Computed values

bare Al(111) substrate, ordered monolayer of the carboxylic acid C13H10O2 (R-COOH → RCOO* + ½ H2, R = biphenyl-4-yl), grafting density 4.15 molecules/nm², 2 per simulation cell by rev-vdW-DF2 (remark: this kind of calculation missed its lab check; such changes were mostly too negative; a thicker slab binds a little more weakly) => work function change upon coating -1.44 eV
aminated m-HfO2(001) with 3.8 bridging NH2/nm² and 3.8 bridging OH/nm², C atom (in C4F5; bonded to 2 C and F) of reacted hexafluorobutadiene (split into C4F5 (on O) and F (on Hf)), θ = 0.95 nm⁻² by r²SCAN+rVV10 (remark: the surface is metastable, as it has a lower form; other products may be lower) => smallest bonded C–C distance 1.33 angstrom, longest C-C bond distance 1.46 angstrom, d(C–F) 1.36 angstrom, perpendicular height above the outermost heavy atom of the adsorbate-free substrate 2.5 angstrom
zirconium disilicide in Cmcm, No. 63, Sb hopping between interstitial positions, lattice parameters ordered b > a > c by optB86b-vdW on r²SCAN geometries (remark: not checked against measurements) => Em in the (010) plane 2.19 eV, upper limit on the migration energy for diffusion in all three dimensions 3.38 eV, dissolution energy of Sb at the rate-limiting saddle point (reference: bulk antimony) 6.35 eV
Ca-doped polar orthorhombic Hf0.5Zr0.5O2 (Pca2₁) with Ca on 6.25% of cation sites and charge-compensating vacancies on 3.12% of O sites, Hf15Zr15Ca2O62 SQS (one configuration), (001) film strained biaxially by 0%, collective polarization reversal, anions crossing the cation planes, Pbcm-mediated by HSE06 on r²SCAN+rVV10 geometries (remark: not checked against measurements) => polarization reversal barrier 168.3 meV per formula unit
Pca2₁ ZrO2 with 6.25% Ce on the cation sites, coherent with the (111) plane of the polar phase at +1% biaxial strain, in its own most stable orientation, one SQS supercell (Zr30Ce2O64) by HSE06 on r²SCAN+rVV10 geometries (remark: not checked against measurements) => relative energy with respect to the ferroelectric Pca2_1 film 0.0 meV per formula unit
grain boundary diffusion of Ir along the Σ5 (310)[001] symmetric tilt grain boundary in fcc Rh by RPBE (remark: the same calculation in r2SCAN missed its lab check; may depend on the cell's width) => Ea along [1-30], with any defect formation energy included 1.51 eV, change in diffusion activation energy from bulk to boundary (direction of lowest activation energy) -2.42 eV, activation energy of the triple product sδD_gb minus that of bulk diffusion (easiest direction) -2.46 eV
4H-SiC (P63mc) with a substitutional O concentration of 3.0×10²¹/cm³ (6.25% of C lattice sites), ordered neutral dopant array, h-type site with 4 silicon neighbours, undoped r2SCAN cell, mirror (m) site symmetry, no spin-orbit coupling by LAK on r²SCAN geometries (remark: not checked against measurements; the structure may be peculiar to so small a cell; another form is close in energy, and other methods may prefer it; the conduction band edge is ill-defined) => doping-induced shift of the lowest level of the split conduction band edge -2.829 eV, spectral weight of the lowest CBM-derived level 9 %, energy shift on doping of the second-lowest component of the split conduction band minimum -0.220 eV, fraction of conduction-band-edge spectral weight in the second lowest of the split levels 19 %, ΔE on doping (3rd-lowest sublevel of the split CB edge) 0.091 eV, share of spectral weight in the third-lowest sublevel of the split CBM 43 %
Fe_Mo–V_Te complex in free-standing monolayer 2H-MoTe2 by hybrid DFT (HSE06) (remark: such sites, shapes and spins missed their lab check) => Fe–Te bond length to the nearest neighbor (q = +1) 2.59 angstrom, Bader charge of the Fe atom in charge state +1 0.48 e, Fe–Te bond length to the nearest neighbor (q = 0) 2.58 angstrom, Bader charge of the Fe atom in charge state 0 0.48 e, Fe–Te bond length to the nearest neighbor (q = -1) 2.56 angstrom, Bader charge of the Fe atom in charge state -1 0.50 e
In0.5Ga0.5As(110) (clean surface), etch step *AsH2 + *AsH → *As + AsH3(g) (AsH3 forming from AsH2 and a neighbouring AsH; once the site has reacted with 3 HBr), computational cell spanning 1.46 nm² in the surface plane by r²SCAN+rVV10 (remark: the alloy is an ordered stand-in; the product's form varies between like surfaces) => change in perpendicular dipole moment per cell from the starting surface to the end of the step (positive towards the vacuum, any evolved gas removed) -0.17 e Å
Ti(NMe2)4 adsorbed on GaN(0001), with OH on three in four of the top Ga atoms and H2O on the rest, associative (non-dissociative) adsorption at 0.95 nm⁻² by r²SCAN+rVV10 (remark: the slab has an unscreened polarization field; the surface is metastable, as it has a lower form; at best metastable, as a reacted form is lower in r2SCAN+rVV10) => distortion energy of the surface on adsorption 0.06 eV, adsorbate deformation energy 0.15 eV, adsorbate-surface interaction energy E_int at the adsorbed geometry -0.99 eV, ΔEc,nl on adsorption (nonlocal dispersion term) -0.61 eV
wurtzite zinc monoxide, Na replacing Zn adjacent to a vacant O site (Na_Zn–Va_O), +1 charge state, slightly distorted from Cs to C1 symmetry by RPBE at r²SCAN's lattice => interatomic distance d_Na–O from the defect Na, averaged over 3 adjacent O atoms 2.178 angstrom
H3PO4-induced Hf–O bond scission in Hf(OSiH3)2(OH)-OSiH3 (a cluster representing hafnium silicate) in water, extra explicit H2O: 3, etchant: 1 mol/L, path: alternative to lowest found, mechanism: metal binds incoming group first by PBE0-D3(BJ)/SMD//B3LYP-D4 (remark: this method missed its lab check; rough, as a constrained structure stands in for a saddle; the metal has fewer neighbors than in many solids, so may react far more easily than its film; the metal may hold too few waters; ωB97M-V's barriers on metals are below measured ones; forms with a further bridge, which can be much lower, were left out) => Gibbs free energy barrier at 25 °C (largest rise from the reactants or any preceding minimum) 61.4 kJ mol⁻¹
TS1 structure on the aqueous-phase pathway for W–O scission of WO2(OH)-OWO2OH (a molecular model of WO3) by the HF2⁻ anion, 4 further explicit waters, etchant at 1 mol/L, a path on which the metal first binds the new group; at this point: W-F forms and H transfer by ωB97M-V/SMD//B3LYP-D4 => Wiberg bond index of the W–O bond to the leaving group 0.83, IAO atomic charge at the W centre 2.07 e, leaving O atom charge (IAO) -0.83 e, Wiberg bond index (WBI) for the incipient W–F bond 0.04
F-terminated Si(100)-(2×1) (one F per dimer atom), C atom (bonded to 3 H and Al; one of 2 alike) of intact adsorbed AlMe2Cl, θ = 0.85 nm⁻² by r²SCAN+rVV10 (remark: at best metastable, as a reacted form is lower) => d(C–H) 1.09 angstrom, d(C–Al) 1.93 angstrom, perpendicular height above the outermost heavy atom of the adsorbate-free substrate 2.8 angstrom
copper in Fm-3m, No. 225, randomly distributed substitutional Ti on Cu sites, 5.8 for every 100 atomic sites of the perfect crystal by DFT-PBEsol => typical dNN(Ti–Ti) 3.25 angstrom, typical distance d(Ti–Cu) to the closest Cu atom 2.54 angstrom, typical dNN(Cu–Cu) 2.50 angstrom
Gd-doped polar orthorhombic ZrO2 (Pca2₁) with Gd on 12.5% of cation sites and charge-compensating vacancies on 3.12% of O sites, coherent with the (111) plane of the polar phase at +2% biaxial strain, in its own most stable orientation, one SQS supercell (Zr28Gd4O62) by DFT (r2SCAN) (remark: not checked against measurements; the polar phase is strongly distorted; a more distorted form of the stress-free polar phase is lower; the best-oriented polar phase is strongly distorted) => relative energy with respect to the ferroelectric Pca2_1 film 0.0 meV per formula unit
a-InGaZnO4 cooled at a rate of 3 × 10¹² K/s, Ga atom (neighbours O at 1.84, 1.84 and 1.87 Å; H at 1.62 Å; nearest metal Ga at 3.01 Å; 1.62 Å from the defect) at an O vacancy holding one H (charge 0; as H on metal; the missing O was bonded to 1 In, 1 Ga and 2 Zn; nearest metals Ga at 2.0 Å, In at 2.1 Å, Zn at 2.1 Å, Ga at 2.9 Å and Zn at 3.3 Å) by HSE06 on r²SCAN geometries (remark: not checked against measurements; a learned potential made the glass; this method's Ga and In couplings were 30 to 70% too small in two measured radicals; the isotropic part lacks core polarization; this form is never the stable one in HSE06) => isotropic hyperfine parameter for ⁶⁹Ga 137 MHz, ⁶⁹Ga principal hyperfine coupling (smallest in magnitude) 130 MHz, intermediate-magnitude ⁶⁹Ga A-tensor principal component 131 MHz, ⁶⁹Ga hyperfine coupling Azz (largest-magnitude principal value) 149 MHz
reactant complex of the gas-phase oxidative addition IrCp(CO) + Cl2 → IrCpCl2(CO), spin multiplicity 3 by ωB97X-D3(BJ) => interatomic distance for the Cl–Cl bond that undergoes cleavage 1.98 angstrom, Mayer bond index of the scissile Cl–Cl bond 1.10, Ir–Cl distance for the shorter bond formed in the reaction 3.60 angstrom, iridium–chlorine Mayer bond order for the shorter bond formed during the reaction 0.03, Ir-Cl distance, longer of the reaction's new bonds 3.75 angstrom, bond order from Mayer analysis of the longer Ir–Cl bond formed on going from reactants to products 0.00
bare bixbyite Y2O3(111), etch step PF3(g) → F (on 3 Y) + PF2 (on 1 O and 1 Y) (PF3 breaking its P-F bond), 1.94 nm² cell by r²SCAN+rVV10 (remark: not checked against measurements) => energy of reaction (infinitely separated reactants to product) -3.02 eV
bare (010) surface of NiSi (space group Pnma, b < a and b < c), C atom (bonded to 2 H, N and C; C-N 1.47 Å, C-C 1.52 Å; one of 2 alike) of intact adsorbed SiH2(NEt2)2, θ = 0.44 nm⁻² by PBEsol ΔSCF on r²SCAN+rVV10 geometries (remark: its lab check passed, but had no case like this; the thin slab distorts; the surface is metastable, as it has a lower form; a charge-transfer final state, so the main line may lie higher) => C 1s BE (vs. EF, one-point calibration to experiment) 286.17 eV
gallium zinc oxide (amorphous, 2 Ga per 1 Zn), Ga atom (neighbours O at 1.80, 1.86 and 1.92 Å; H at 1.65 Å; nearest metal Zn at 3.06 Å; 1.65 Å from the defect) at an O vacancy holding one H (charge +1; as H on metal; the missing O was bonded to 2 Ga and 1 Zn; nearest metals Zn at 1.9 Å, Ga at 2.0 Å, Ga at 2.5 Å, Ga at 3.1 Å and Ga at 3.2 Å) by LAK ΔSCF on r²SCAN geometries (remark: not checked against measurements; a learned potential made the glass; without the cell's charged background, about 0.2 eV higher per unit of positive charge) => EB(Ga 2p) − ⟨EB(Ga 2p, defect-free film)⟩ 0.40 eV
α-cristobalite SiO2(101) with a single-silanol density of 4.9 nm⁻², reaction O-H* + BEt3 → O-BEt2* + C2H6 (first ligand exchange), calculated in a cell of 1.63 square nanometers by HSE06-D3(BJ)//r²SCAN+rVV10 with a ωB97M-V cluster correction (remark: r2SCAN+rVV10 missed its lab check on barriers) => Ea (from the adsorbed state) 1.09 eV, energy of the activated complex with the isolated reactants taken as zero 0.51 eV, reverse barrier from the adsorbed products 2.47 eV, overall activation energy (maximum energy increase from any state to any later state, including desorption) 1.09 eV
nickel monoaluminide in Pm-3m, No. 221, vacancy-assisted Be migration, Al sublattice, paired with V_Al, rich limits at the elemental references or the onset of spontaneous vacancy formation, other compounds not considered by PBEsol on r²SCAN geometries (remark: the same calculation in r2SCAN missed its lab check; an upper bound; diffusion in real samples may be far faster) => Q with thermal equilibrium vacancies (Ni-rich limit) 2.90 eV, Q with thermal equilibrium vacancies (Al-rich limit) 4.02 eV
amorphous In-Ga-Zn-O (In:Ga:Zn = 10:1:1), O atom (bonded to 2 In and 1 Ga; 3.03 Å from the defect) at an O vacancy with one H 3.6 Å away (charge -1; as H on metal; the missing O was bonded to 3 In and 1 Zn; the metals nearest to the vacant site are In at 1.7 Å, In at 2.0 Å, In at 2.3 Å, In at 3.5 Å and In at 3.9 Å) by DFT (r2SCAN) (remark: not checked against measurements; a learned potential made the glass; it may ionize in a larger cell; metals trap two of the electrons, and in HSE06 such forms are almost never as stable as charge +1; without the cell's charged background, about 0.2 eV higher per unit of positive charge; with the core hole its sign may differ) => initial-state O 1s core-level shift (CLS) from the mean O binding energy in the defect-free film 0.03 eV, defect-induced initial-state shift in the O 1s binding energy of the same atom 0.16 eV
indium gallium oxide (amorphous, 2 In per 1 Ga), hydroxyl's H at interstitial H (charge -1; with two electrons trapped on metals) by LAK on r²SCAN geometries (remark: such values missed their lab check, which had only other elements; a learned potential made the glass; most sites may ionize in a larger cell; some sites aren't minima in HSE06; some sites include a lasting rearrangement of the glass; most sites are probably less stable than at charge +1) => size of the quadrupole coupling C_Q of ²H, mean over the 14 sites where its O is bonded to 3 In 0.234 MHz, site-averaged ²H NMR quadrupolar coupling magnitude C_Q (4 sites whose oxygen is bonded to 1 indium and 1 gallium neighbours) 0.245 MHz
an O vacancy near the interface of Al-doped HfO2/SiO2 on Si(001), 0.8 Å into the amorphous SiO2 from interface 2, the first interface of SiO2 with HfO2, total charge 0, reaction: Si-Si + a free H atom → Si• + H-Si, or a bridge of H by LC-ωPBE + transition-state theory with a kT/h prefactor (remark: one path at one site in one model; may include a change elsewhere in the stack; not checked against measurements) => log10(k_rev/s⁻¹) with zero-point energy correction at 125 °C 3.5, log10(k_rev/s⁻¹) with zero-point energy correction at 400 °C 7.6
zinc-blende ZnSe in F-43m, Li on Zn's site next to interstitial H, charge 0, C3v symmetry by PBEsol at r²SCAN's lattice (remark: the cell may be too small) => length of the H–Se bond at the defect center in a supercell of 64 lattice sites with single-k-point sampling 1.496 angstrom, length of the Li–H bond at the defect center in a supercell of 64 lattice sites with single-k-point sampling 2.382 angstrom
InP (110) surface, bare before adsorption, with 12.2 × 10¹⁴ Br atoms/cm² adsorbed, simulation cell with a 1.47 nm² cross-section parallel to the surface by r²SCAN+rVV10 (remark: a rebuilt layer, which a real surface needn't reach) => mean Bader charge of lifted surface In bonded to 3 Br from the added atoms, before modification 0.87 e, post-modification mean Bader charge, lifted surface In bonded to 3 added Br 1.29 e, average length of the intact In–P back bonds before surface modification (lifted surface In bonded to 3 added Br) 2.514 angstrom, mean interatomic distance r(In–P) in the modified structure for intact back bonds of outward-displaced surface In coordinated by 3 added Br 2.636 angstrom
Mn substituting for Si at the (131) twin boundary in C54 TiSi2, solute density 1.37 per nm², axis labels chosen so that a < b < c by DFT-PBEsol => Mn dopant magnetic moment 2.69 Bohr magnetons
α-Ga2O3 (R-3c) with Sn on 1.56% of the Ga sites (6.5×10²⁰ cm⁻³), periodic array of neutral dopants, at the undoped r2SCAN lattice, no spin-orbit coupling by TASK on r²SCAN geometries (remark: not checked against measurements) => Fermi level relative to the conduction band minimum in the rigid-band model of the undoped host with the same number of electrons 0.822 eV, density of states at the Fermi energy for a rigid-band model of the pristine host with equal electron density 1.4e+21 per eV per cm³
amorphous Ga-Zn oxide (Ga:Zn = 1:1), O atom (bonded to 1 Ga and 3 Zn; 3.48 Å from the defect) at interstitial H (charge -1; as H on metal; nearest metals Zn at 1.6 Å, Zn at 2.0 Å, Zn at 3.2 Å, Ga at 3.2 Å and Zn at 3.5 Å) by DFT (r2SCAN) (remark: not checked against measurements; a learned potential made the glass; usually not the lowest form at this charge; without the cell's charged background, about 0.2 eV higher per unit of positive charge; with the core hole its sign may differ) => initial-state O 1s core-level shift (CLS) from the mean O binding energy in the defect-free film 0.14 eV, defect-induced initial-state shift in the O 1s binding energy of the same atom -0.03 eV
glassy Ga2O3, Ga atom (bonded to 5 O; 3.89 Å from the defect) at interstitial H (charge +1; as a hydroxyl; nearest metals Ga at 2.4 Å, Ga at 2.5 Å, Ga at 3.0 Å, Ga at 3.1 Å and Ga at 3.2 Å) by HSE06 on r²SCAN geometries (remark: such values missed their lab check; a learned potential made the glass; the sign means little, as η is near 1) => quadrupole interaction constant C_Q of the ⁷¹Ga nucleus 9.1 MHz